Calculated properties

NiRh2Pt (space group P4/mmm); r2SCAN meta-GGA; maximum ρλ over the transport axes: 5.31 ×10⁻¹⁶ Ω m²; charge-current spin polarization P_j: -8 %